Q: What does r2SCAN meta-GGA give for Mg2Pt2In [C2/c]?
A: The spectral width of the hyperbolic regime is 0.00 eV and the mean imaginary part of the interband dielectric function from 800 to 2500 nm is 42.

Task: estimate the r2SCAN meta-GGA result for cobalt monophosphide [Pnma].
Answer: μ_Co 0.31 Bohr magnetons

Q: What does r2SCAN+U give for GaV2O6 [P42nm]?
A: The ΔEf is -2.27 eV/atom.

Task: estimate the r2SCAN meta-GGA result for Sc3HfRu4 [R-3m].
Answer: D(EF) with spin-orbit interaction 0.64 per eV per atom and SOC-corrected cohesive energy 5.97 eV/atom